{"formula": "Be", "sg": "P63/mmc, hexagonal", "case": "in tension along [2-1-10], other stresses relaxed", "xc": "PBEsol", "remark": "not checked against measurements", "critical engineering strain εc at peak tensile stress [%]": 13.2}
{"formula": "BaSnO3", "sg": "Pm-3m, cubic", "case": "cubic perovskite structure, in tension along [111], other stresses relaxed", "xc": "r2SCAN", "remark": "not checked against measurements; in r2SCAN an instability sets in before the peak", "critical engineering strain εc at peak tensile stress [%]": 35}
{"formula": "TaSi2", "sg": "P6222, hexagonal", "case": "C40 structure, in tension along [0001], other stresses relaxed", "xc": "PBEsol", "remark": "not checked against measurements; in r2SCAN an instability sets in before the peak", "critical engineering strain εc at peak tensile stress [%]": 20}
{"formula": "Ni3Si", "sg": "Pm-3m, cubic", "case": "L12 structure, in tension along [110], other stresses relaxed", "xc": "PBEsol", "remark": "not checked against measurements; in r2SCAN an instability sets in before the peak", "critical engineering strain εc at peak tensile stress [%]": 10}
{"formula": "FeAl", "sg": "Pm-3m, cubic", "case": "in tension along [100], other stresses relaxed", "xc": "r2SCAN", "remark": "not checked against measurements; a lower, probably false magnetic state was set aside; run without spin, though a magnetic state lies lower at the highest stress; in r2SCAN an instability sets in before the peak", "critical engineering strain εc at peak tensile stress [%]": 17.5}
{"formula": "CoSi", "sg": "P213, cubic", "case": "B20 structure, in tension along [111], other stresses relaxed", "xc": "RPBE", "remark": "not checked against measurements", "critical engineering strain εc at peak tensile stress [%]": 25}
{"formula": "Ga2O3", "sg": "R-3c, rhombohedral", "case": "corundum-type structure, in tension along [0001], other stresses relaxed", "xc": "PBEsol", "remark": "not checked against measurements; in r2SCAN an instability sets in before the peak", "critical engineering strain εc at peak tensile stress [%]": 20}
{"formula": "CuPd", "sg": "Pm-3m", "case": "in tension along [111], other stresses relaxed", "xc": "r2SCAN", "remark": "not checked against measurements; in r2SCAN an instability sets in before the peak", "critical engineering strain εc at peak tensile stress [%]": 20}
{"formula": "Fe", "sg": "Im-3m, cubic", "case": "in tension along [110], other stresses relaxed", "xc": "RPBE", "remark": "not checked against measurements; functionals differ widely for this metal; in PBEsol an instability sets in before the peak", "critical engineering strain εc at peak tensile stress [%]": 32.5}